First-principles data

## restructured amorphous Si3N4 with fluorine and NH, one impact of a neutral 25 eV Br atom, normal incidence, aimed 0.1 Å from the highest Si atom, on a line passing 0.69 Å from an F 0.6 Å above the top and 0.10 Å from an Si 0.8 Å below the top, slab at 0 K, depths below the host's highest atom, negative above it
r2SCAN molecular dynamics results
remark: one trajectory, not a mean; a learned potential made the glass
slab KE at t = 46.8 fs: 8.93 eV
slab KE at t = 62.8 fs: 11.01 eV
slab KE at t = 103.3 fs: 6.03 eV
slab KE at t = 144.4 fs: 9.21 eV
slab KE at t = 185.3 fs: 8.15 eV
slab KE at t = 225.3 fs: 7.02 eV